Calculated properties

Formula; Space group; Method; Density [g/cm3]; Decomposition energy (negative if stable) [meV/atom]; experimental value
LiBeP; No. 186; r²SCAN+rVV10; 2.17; 39; LiBeP (anti-PbFCl type, P4/nmm): density = 1.98 g/cm³